Within DFT-HSE06, KNa2NiO2 [I4/mmm] is found to have a calculated band gap of 2.96 eV.

AgCd2AlTe4 [I-42m] was studied in DFT-HSE06, where its calculated band gap equals 1.83 eV.

Within r²SCANh, Ba8Se5S2 [I4/mmm] is found to have a calculated band gap of 0.18 eV.

SrY2S4 [C2/m] was studied in DFT-HSE06, where its calculated band gap equals 3.17 eV. Experiment gives SrY2S4 (orthorhombic, Pnma) a band gap of 3.1 eV.